With rVV10, we obtain for ordered Zr₁.₅Ti₁.₅Te₂ (space group Amm2) ([100] axis strained uniaxially by +2%) a strain energy of 4.567 meV per atom and a uniaxial stress (+ tensile, − compressive) of 2.947 GPa. Calculations on CeNiGe3 (space group Fmm2) with AM05 yield a mean density of states in a window of roughly ±0.4 eV centred on E_F of 1.998 states/eV per atom, a spin polarisation in the vicinity of the Fermi level of 45.38 % and a maximum atom-resolved spin moment of 0.563 μ_B. With HSE06 hybrid DFT, we obtain for CaAuZn2Sn (space group Fmm2) a mean density of states in a window of roughly ±0.4 eV centred on E_F of 0.388 states/eV per atom. With vdW-DF3-opt2, we obtain for AuSe (space group C2/m) a mean density of states in a window of roughly ±0.4 eV centred on E_F of 0.169 states/eV per atom. Calculations on ZnSe (space group R3m) (ε_biax = -1% in the (0001) plane) with GGA-PBEsol yield a min. optical phonon freq. at Γ (imag. as negative) of 42.20 cm-1. With PET-OMat-S (machine-learned potential), we obtain for BaSrHgAs2 (space group Cmc21) a cell volume per atom of 31.3 Å³/atom. With rigid-ion Morse (force field), we obtain for Ti₃SrBa₂O₉ (space group P3m1) (remark: doubtful) a min. optical phonon freq. at Γ (imag. as negative) of 119.7 cm-1. Calculations on ordered In₀.₅Ga₀.₅Te (space group P3m1) (ε_biax = -1.2% in the (0001) plane) with r²SCAN+D3(BJ) yield a min. optical phonon freq. at Γ (imag. as negative) of 16.03 cm-1. Calculations on La4AsTe3 (space group Cmmm) with DFT-LDA yield a mean density of states in a window of roughly ±0.2 eV centred on E_F of 0.487 states/eV per atom. With r2SCAN meta-GGA, we obtain for ZnHg₂Mg₃S₆ (space group P3m1) (remark: doubtful) an average lattice thermal conductivity at room temperature of 2.412 W/m·K, a κ_lat ⊥ c at room temperature of 3.376 W/m·K, a lattice thermal conductivity κ_L along c at room temperature of 0.485 W/m·K and an isotopically pure lattice thermal conductivity κ_pure at room temperature, averaged over x, y and z of 2.477 W/m·K. Calculations on AlCo2Ga (space group Fm-3m) with SOGGA yield a min. optical phonon freq. at Γ (imag. as negative) of 235.1 cm-1. With r2SCAN meta-GGA, we obtain for MgCd2ZnSe4 (space group Cm) an enthalpy of formation of -0.94 eV atom⁻¹.